An ultrathin sheet of Hf₂TiS₅Se was studied in r2SCAN, where its lattice constant a equals 3.605 Å, its lattice constant b equals 18.70 Å and its height between the outermost atoms equals 3.047 Å.
A niobium-on-tantalum substitution (Nb_{Ta}) in Ta₂W₃C₅ (space group P6̄m2) (with 25% niobium) was studied in r2SCAN, where its lattice constant a equals 2.960 Å, its lattice constant c equals 14.27 Å, its mean distance from the doped site to its 6 nearest neighbours equals 2.266 Å and its change in volume per atom equals 0.062 %.
A tin-on-aluminum substitution (Sn_{Al}) in Mn₄AlGe (space group Pmc2₁) (substitution level 1/4) was studied in r2SCAN (remark: doubtful: the cells may differ in a second way, such as a distortion that only some of them made, so their differences needn't come from the stated change), where its lattice constant a equals 4.235 Å, its lattice constant b equals 8.128 Å, its lattice constant c equals 5.124 Å and its change in volume per atom equals 5.511 %.
Within r2SCAN, an antimony-on-niobium substitution (Sb_{Nb}) (site 2 of 2) in Zr₃TaNb₂N₆ (space group P3m1) (substitution level 1/8) is found to have a lattice constant a of 3.086 Å, a lattice constant c of 16.69 Å, a mean distance from the doped site to its 6 nearest neighbours of 2.413 Å and a change in volume per atom of 1.483 %.